## rocksalt NaBr
B3LYP results
energy of formation: -1.80 eV/atom
expt.: formation enthalpy = -361.4 kJ/mol (B1, 298 K)

## ZnB12O14(OH)10 in P2_1/c
B3LYP results
theoretical band gap: 8.01 eV